DFT results

Crystal & Case & Theory & Remark & WF shift vs. uncoated substrate [eV] \\
\hline
bare Cu(111) surface & ordered monolayer of the thiol C6H5F9S (R-SH → RS* + ½ H2, R = 1H,1H,2H,2H-perfluorohexyl), areal density 3.04 nm⁻², 1-molecule supercell & BEEF-vdW on rev-vdW-DF2 geometries & this kind of calculation missed its lab check; without the metal adatoms that real thiolates bind; such changes were mostly too negative & 0.14 \\